## thermal ALD of Ni on Ni(111) from Ni(acac)2, then Si2H6, doses: 10 Pa for 2 s then 100 Pa for 10 s, with 5 s purges, acac: acetylacetonate
a mean-field microkinetic model on rev-vdW-DF2 (worse than guessing on published processes) results
remark: this model missed its lab check; may miss an oxide, with no Hubbard U; the model has no sink for the precursor's carbon, so any that stays limits growth; no growth of Ni, with solid SiC favoured; that may be false, as this functional puts deposition too far uphill
net growth per cycle (GPC) of Ni at 100 °C: 0.00 atoms/nm²
net growth per cycle (GPC) of Ni at 200 °C: 0.00 atoms/nm²
net growth per cycle (GPC) of Ni at 300 °C: 0.00 atoms/nm²
net growth per cycle (GPC) of Ni at 400 °C: 0.00 atoms/nm²

## NiSi thermal ALD with an AB sequence of Ni(tmeda)Cl2 and SiH3Cl on Ni/Si-terminated NiSi(010) (axes b < a < c), doses: 10 Pa for 2 s then 100 Pa for 10 s, with 5 s purges, tmeda: tetramethylethylenediamine
a mean-field microkinetic model on optB88-vdW//rev-vdW-DF2 (worse than guessing on published processes) results
remark: this model missed its lab check; growth from the precursor alone may be false; the model has no sink for the precursor's carbon, so any that stays limits growth; some by-products' volatility is assumed; saturation is unsure, as dense layers rebuild the surface; self-limited growth, off the film's composition; the amount may depend on the film's assumed reach
net growth per cycle (GPC) of Ni at 100 °C: 21 atoms/nm²
net growth per cycle (GPC) of Si at 100 °C: 42 atoms/nm²
net growth per cycle (GPC) of Ni at 200 °C: 18 atoms/nm²
net growth per cycle (GPC) of Si at 200 °C: 37 atoms/nm²
net growth per cycle (GPC) of Ni at 300 °C: 25 atoms/nm²
net growth per cycle (GPC) of Si at 300 °C: 49 atoms/nm²

## thermal ALD of NiAl on Al/Ni-terminated NiAl(110) from Ni(CO)4, then Al(C2H5)3, doses: 10 Pa for 2 s then 100 Pa for 10 s, with 5 s purges
a mean-field microkinetic model on rev-vdW-DF2 (worse than guessing on published processes) results
remark: this model missed its lab check; growth from the precursor alone may be false; the model has no sink for the precursor's carbon, so any that stays limits growth; unlimited, CVD-like growth from an endless supply of gas, off the film's composition, with solid C favoured
net growth per cycle (GPC) of Ni at 100 °C: 15 atoms/nm²
net growth per cycle (GPC) of Al at 200 °C: 0.24 atoms/nm²
net growth per cycle (GPC) of Ni at 200 °C: 820 atoms/nm²
net growth per cycle (GPC) of Al at 300 °C: 24 atoms/nm²
net growth per cycle (GPC) of Ni at 300 °C: 16000 atoms/nm²